Calculated properties

Calculations on aqueous Y-O scission with H2O2 as the etching species (no O-O cleavage, YCl2(H2O)-OY(OH)2(H2O) cluster for Y2O3) (extra explicit waters: 3, etchant: 1 M, path: new group binds to the metal first) with r2SCAN-D4/SMD//B3LYP-D4 (remark: this method missed its lab check; the metal has fewer neighbors than in many solids, so may react far more easily than its film; the metal may hold too few waters; ωB97M-V's barriers on metals are below measured ones; forms with a further bridge, which can be much lower, were left out) yield a maximum Gibbs energy rise from the reactants or any minimum to a later transition state at 25 °C of 38.1 kJ/mol and a log10 of the pseudo-first-order Eyring rate constant per bond in s⁻¹ at 25 °C and 1 mol/L etchant of 6.1.
With r2SCAN+rVV10, we obtain for the 180-degree domain wall lying in (010) in ferroelectric Pca21 HfO2 (with the tetragonal pattern reversed and the polar layers in register, which is locally Pbca) an average bond length of Hf in the domain interior of 2.143 Å, a mean bond length of Hf at the wall of 2.142 Å and a mean Hf bond length at the transition state for domain-wall motion of 2.132 Å.
Calculations on an O atom (bonded to 4 In; 2.65 Å from the defect) at interstitial H (charge -1; as H on metal; nearest metals In at 1.8 Å, In at 2.0 Å, Ga at 3.2 Å, In at 3.3 Å and Zn at 3.5 Å) in amorphous mixed oxide of indium, gallium and zinc in the atomic proportions 10:1:1 with HSE06 on r2SCAN geometries (remark: such values missed their lab check; a learned potential made the glass; usually not the lowest form at this charge) yield a NQCC C_Q for ¹⁷O of 3.42 MHz.
Calculations on the reaction NbCp(CO)4* → Nb(cyclo[CCHCHCHCH])(CO)4* + H* on Si-terminated NbSi2(10-12) precovered with 15.6 Nb per nm² (in-plane cell area 2.05 nm²) with r2SCAN+rVV10//rev-vdW-DF2 (remark: the same calculation in rev-vdW-DF2 missed its lab check on clean surfaces' barriers; the surface itself rearranges; it may split as it lands; the barrier may be too high, as the path starts above the reactants' lowest state) yield a forward activation barrier from the adsorbed reactant of 2.35 eV.
Calculations on HfBr4 on amorphous Si3N4 (4.3 NH2 and 4.3 NH per nm²) (0.86 intact molecules per nm²) with ωB97M-V//r2SCAN+rVV10 (remark: not checked against measurements; one small patch, and a learned potential made the glass; the surface is metastable, as it has a lower form; at best metastable, as a reacted form is lower in r2SCAN+rVV10) yield an energy of adsorption, negative when adsorption is favorable of -2.30 eV.
With transition-state theory on optB88-vdW//r2SCAN+rVV10, we obtain for H2 adsorbed on a full inhibitor layer of hexafluoroacetylacetone (enol) (bound by Hhfac + OH* → C5HO2F6* + H2O; 0.7 per nm²) on methylated a-SiO2 (SiOCH model) with 2.8 Si-CH3 and 1.4 OH per nm² (A = 1.45 nm² per cell) (remark: r2SCAN+rVV10 missed its lab check on layers' densities and losses; one patch of a glass that a learned potential made; the slab may have a lower form) a log10 of the rate coefficient for molecular desorption in s⁻¹ at 150 °C of 12.4, a log10 of the rate coefficient for molecular desorption in s⁻¹ at 250 °C of 12.3, a log10 of the rate coefficient for molecular desorption in s⁻¹ at 350 °C of 12.3 and a log10 of the rate coefficient for molecular desorption in s⁻¹ at 450 °C of 12.3.
Calculations on niobium on the zinc site (Nb_Zn) in GaInZnO4 in No. 160 (ordered approximant, net defect charge +3 e, 1×10²⁶ defects/m³, e-ph scattering omitted) with r2SCAN + T-matrix and Boltzmann transport (remark: this method missed its lab check on dopants that give free carriers; the defect's scattering is probably a little low; the real, disordered material conducts heat much less well) yield a mode-averaged phonon-defect scattering rate at 0.5 THz with only the interatomic force constants (IFCs) perturbed of 0.10 ns⁻¹, a mode-averaged phonon-defect scattering rate at 1 THz with only the interatomic force constants (IFCs) perturbed of 2.0 ns⁻¹, a mode-averaged phonon-defect scattering rate at 1.5 THz with only the interatomic force constants (IFCs) perturbed of 20 ns⁻¹, a mode-averaged phonon-defect scattering rate at 2 THz with only the interatomic force constants (IFCs) perturbed of 160 ns⁻¹, a mode-averaged phonon-defect scattering rate at 3 THz with only the interatomic force constants (IFCs) perturbed of 71 ns⁻¹ and a mode-averaged phonon-defect scattering rate at 4 THz with only the interatomic force constants (IFCs) perturbed of 90 ns⁻¹.
With r2SCAN+rVV10, we obtain for the reaction Si-H* + HfCp2Me2 → Si-Me* + HfH(C5H5)2Me (HfCp2Me2 = bis(cyclopentadienyl)dimethylhafnium) on Si(100) (2×1) reconstructed surface with every dimer atom capped by one H (A = 1.18 nm² per cell) (remark: not checked against measurements) a reaction energy before product desorption, relative to the separated reactants of -0.64 eV, an overall energy change of reaction from isolated reactants to isolated products of -0.15 eV and an energy of desorption of the volatile product of 0.48 eV.